Computed values

Compound & Symmetry & System & Theory & Remark & Single stable charge state of the dopant [e] \\
\hline
GaAlSb2 & P-4m2 & Er on Ga's site, an ordered alloy & r²SCAN+rVV10 with HSE06 band edges & - & 0.00 \\
sphalerite zinc telluride & - & point defect Cd$_{Zn}$ & DD-RSH-CAM & - & 0.00 \\
ordered Ga$_{0.875}$Al$_{0.125}$As & F-43m, #216 & point defect In$_{Al}$, atomically ordered alloy & DD-RSH-CAM & - & 0.00 \\
rhombohedral bismuth(III) selenide & R-3m, #166 & point defect S$_{Se}$, Wyckoff 3a site, 6-fold coordinated by Bi, mean neighbour distance 3.07 Å & DD-RSH-CAM & this method missed its lab check & 0.00 \\
ordered GeSe$_{0.25}$S$_{0.75}$ & P-1, #2 & point defect O$_{Se}$, atomically ordered alloy & HSE06 & - & 0.00 \\
ordered ZnSe$_{0.25}$S$_{0.75}$ & P-43m, #215 & point defect K$_{i}$, atomically ordered alloy & r²SCAN with HSE06 band edges & a lower state may be missing; the carriers may be the host's own; a further charge may be stable & 1 \\
InAlP2 & P-4m2 & B on In's site & r²SCAN with HSE06 band edges & - & 0.00 \\
luzonite Ga$_{0.75}$Al$_{0.25}$As & - & point defect Er$_{Al}$, atomically ordered alloy & DD-RSH-CAM & - & 0.00 \\
ordered Ga$_{0.25}$Al$_{0.75}$P & P-43m, #215 & point defect Y$_{Ga}$, atomically ordered alloy & r²SCAN with HSE06 band edges & - & 0.00 \\
tetragonal PTO & - & point defect Ba$_{Pb}$ & HSE06 & - & 0.00 \\
rock-salt PbSe & Fm-3m & Zn on Pb's site & DD-RSH-CAM & this method missed its lab check & 0.00 \\
α-germanium selenide & - & point defect Te$_{Se}$ & HSE06 & - & 0.00 \\